Computed values

SiO₂ on pseudomorphic Si₀.₅Ge₀.₅(001) with the in-plane lattice constant of Si, Si dangling bond (backed by two Si and one Ge, a model of the Pb1 centre) near the interface, 1.0 Å into the Si0.5Ge0.5 from interface 1, total charge -1, reaction: Si-H → bare Si + H in a nearby bond
functional: r2SCAN + harmonic transition-state theory
remark: one path at one site in one model; the bonds that change differ from those named; only H's modes are counted; no tunnelling; the same calculation in HSE06 missed its lab check
reverse H/D kinetic isotope effect at 125 °C: 2.5
reverse H/D kinetic isotope effect at 400 °C: 1.8